DFT results

t-ZrO$_{2}$ (100) slab in vacuum (P42/nmc, 8 cation layers), indexing cell 3.6 Å × 3.6 Å × 5.2 Å, NH$_{3}$ uptake of 3 per 37 Å² per side / r²SCAN+rVV10 (remark: not checked against measurements) / in-plane surface stress τ in the direction of the 5.20 Å cell vector (positive in tension) -0.74 N/m / in-plane surface stress normal to the 5.20 Å lattice vector (positive = tensile) 3.34 N/m / surface shear stress magnitude along the 5.20 Å cell vector 0.15 N/m
gas-phase reaction Ru(C2H5)Cp(CO) + cyclo[NHSiH2NHSiH2] → RuH(cyclo[NSiH2NHSiH2])(C2H5)Cp(CO), second reactant: a molecular model of a silazane ring of two Si; surface modeled: silicon nitride / ωB97X-D3(BJ) / q$_{Hirshfeld}$(Ru) in the first reactant 0.29 e
GaN:B (16.7 cat%), layered hexagonal structure with the layers fixed flat, epitaxial constraint: wurtzite-phase (0001), biaxial strain +3%, single quasirandom configuration, Ga$_{40}$B$_{8}$N$_{48}$ / r²SCAN+rVV10 (remark: not checked against measurements) / energy relative to the wurtzite film 364.1 meV per formula unit
La-doped zinc-blende Al$_{0.83}$Sc$_{0.17}$N (8.33% of cations replaced), zero pressure, one Al$_{36}$Sc$_{8}$La$_{4}$N$_{48}$ SQS / r²SCAN+rVV10 (remark: not checked against measurements) / lattice parameter a 4.543 Å
pair of neutral Mo atoms in vacuum, most stable electronic state found within the spin-unrestricted approach / scalar-relativistic r²SCAN (remark: spin-contaminated, so the true ground state's may differ) / number of excess majority-spin electrons at a distance of 1.5 Å 0.00 / number of excess majority-spin electrons at a distance of 1.6 Å 0.00 / number of excess majority-spin electrons at a distance of 1.8 Å 0.00 / number of excess majority-spin electrons at a distance of 2 Å 0.00
amorphous phase of In-Ga-Zn-O with 10:1:1 cation stoichiometry, O atom (bonded to 4 In; to 3 In without the defect; 3.55 Å from the defect) at an O vacancy holding one H (charge +1; as H on metal; the missing O was bonded to 3 In; nearest metals In at 2.1 Å, In at 2.3 Å, In at 2.4 Å, In at 2.9 Å and Zn at 3.2 Å) / DFT-r2SCAN (remark: such values missed their lab check; a learned potential made the glass) / ¹⁷O C_Q 3.47 MHz / electric field gradient asymmetry parameter 0.16
P42/nmc-phase HfO$_{2}$ (tetragonal), film constrained in plane to the (001) net of the polar phase, biaxially strained by -1%, in its own energetically favored orientation / r²SCAN+rVV10 (remark: this method missed its lab check) / ΔE vs. polar Pca21 film 82.8 meV per formula unit
gaseous SnH2(C2H4), name: (ethylene)dihydridotin / ωB97X-D3(BJ) / Hirshfeld charge q(Sn) 0.13 e / Hirshfeld atomic charge of each terminal H bound to the Sn centre -0.13 e / Hirshfeld group charge of the ethene (C2H4) moiety 0.13 e
the gas-phase dissociation Se2 → Se + Se, parent molecule: diselenium / r²SCAN-D4//ωB97X-D3(BJ) (remark: not checked against measurements) / D_0 3.66 eV
WF$_{6}$ precursor or reactant on a fluorinated α-Al$_{2}$O$_{3}$(0001) surface with 15.3 bridging fluorine atoms per nm², 0.73 intact molecules per nm² / RPA@PBEsol//r²SCAN+rVV10 (remark: not checked against measurements) / E$_{ads}$ (negative for stable adsorption) -0.18 eV
CH$_{3}$O/Mo$_{3}$Si(110) adlayer system with Si termination, 1.35 nm² surface supercell / r²SCAN+rVV10//rev-vdW-DF2 (remark: not checked against measurements; the surface itself rearranges; at best metastable in rev-vdW-DF2) / average formation energy ΔE$_{form}$ per adsorbed species at 12.6 adsorbates/nm², with gaseous CH$_{4}$, H$_{2}$O and H$_{2}$ as references 0.91 eV
CuAu-I ordered InGaAs$_{2}$ (P$\bar{4}$m2), Nb-for-Ga substitution, total spin moment of 1 μB in the +1 charge state and 2 μB in the 0 charge state / DFT-r2SCAN (remark: such barriers missed their lab check, and real ones can be far lower) / classical electron capture barrier at charge +1 from the configuration coordinate diagram 0.02 eV / Marcus-theory energy barrier to electron capture, initial charge +1 0.02 eV / classical hole trapping barrier from configuration-coordinate potential energy curves, defect charge 0 before capture 0.09 eV / hole capture barrier from Marcus theory (initial charge state 0) 0.09 eV
SiI$_{2}$N(C(CH$_{3}$)(NCH$_{3}$))(CH$_{3}$)(a) fragmentation to SiIN(C(CH$_{3}$)(NCH$_{3}$))(CH$_{3}$)(a) + I(a) on (111)-oriented NiSi$_{2}$ with a terminating layer of Si / rev-vdW-DF2 (remark: not checked against measurements) / surface reaction energy ΔE, each adsorbate in its own cell -0.39 eV
Ru (P6$_{3}$/mmc), (0001)[1$\bar{1}$00] shear superimposed on a constant hydrostatic tensile stress of 2 GPa, other stress components relaxed, stress and strain relative to the hydrostatic state / DFT-r2SCAN / volume strain ε$_{V}$ under 17.5% applied shear strain 1.5 %
Pd$_{3}$Bi$_{2}$S$_{2}$ (I2$_{1}$3), structure optimized with r2SCAN / r²SCAN + Boltzmann transport with a constant mean free path (remark: this method missed its lab check) / normal Hall coefficient at 295 K (low field, negative for n-type conduction) 4.84 ×10⁻¹⁰ m³/C
amorphous SiO2 with 4.1 OH per nm², tricarbonyl(trimethylenemethane)ruthenium adsorbed on a full inhibitor layer of pivalic acid (bound by tBuCOOH + OH* → C5H9O2* + H2O; 2.8 per nm²), less one molecule per cell,, 1.45 nm² cell, gas at 10 Pa / transition-state theory on r²SCAN+rVV10 (remark: not checked against measurements; one patch of a glass that a learned potential made; the slab has a lower form; with estimated vibrations) / log₁₀ of the equilibrium fractional surface coverage of the undissociated molecule at 250 °C, reactions excluded -7.6